Computed values

hexagonal TiTaAlC (space group P63mc) | r2SCAN meta-GGA | absorption cross section per particle volume (C_abs/V) for a small sphere immersed in water, 400 to 700 nm: 12 μm²/μm³ | absorption cross section per particle volume (C_abs/V) for a small sphere immersed in water, 700 to 1350 nm: 5.5 μm²/μm³
V4Ru5Ir (space group C2/m) | r2SCAN meta-GGA | absorption cross section per particle volume (C_abs/V) for a small sphere immersed in water, 400 to 700 nm: 5.6 μm²/μm³ | absorption cross section per particle volume (C_abs/V) for a small sphere immersed in water, 700 to 1350 nm: 2.1 μm²/μm³
Y3Mg3IrPdCu (space group P-6) | r2SCAN meta-GGA | absorption cross section per particle volume (C_abs/V) for a small sphere immersed in water, 400 to 700 nm: 20 μm²/μm³ | absorption cross section per particle volume (C_abs/V) for a small sphere immersed in water, 700 to 1350 nm: 5.5 μm²/μm³
monoclinic Ag3S2Br2 (space group C2/m) | r2SCAN meta-GGA | absorption cross section per particle volume (C_abs/V) for a small sphere immersed in water, 400 to 700 nm: 5.8 μm²/μm³ | absorption cross section per particle volume (C_abs/V) for a small sphere immersed in water, 700 to 1350 nm: 14 μm²/μm³
Ca2Ag3GaGe4 (space group P-4m2) | r2SCAN meta-GGA | absorption cross section per particle volume (C_abs/V) for a small sphere immersed in water, 400 to 700 nm: 15 μm²/μm³ | absorption cross section per particle volume (C_abs/V) for a small sphere immersed in water, 700 to 1350 nm: 6.1 μm²/μm³
monoclinic Ca2LaYS4 (space group P2/m) | r2SCAN meta-GGA | absorption cross section per particle volume (C_abs/V) for a small sphere immersed in water, 400 to 700 nm: 14 μm²/μm³ | absorption cross section per particle volume (C_abs/V) for a small sphere immersed in water, 700 to 1350 nm: 34 μm²/μm³
Ti2Ni5Cu (space group I4/mmm) | r2SCAN meta-GGA | absorption cross section per particle volume (C_abs/V) for a small sphere immersed in water, 400 to 700 nm: 7.7 μm²/μm³ | absorption cross section per particle volume (C_abs/V) for a small sphere immersed in water, 700 to 1350 nm: 1.8 μm²/μm³
monoclinic Nb2PtS5 (space group C2/m) | r2SCAN meta-GGA | absorption cross section per particle volume (C_abs/V) for a small sphere immersed in water, 400 to 700 nm: 8.6 μm²/μm³ | absorption cross section per particle volume (C_abs/V) for a small sphere immersed in water, 700 to 1350 nm: 5.7 μm²/μm³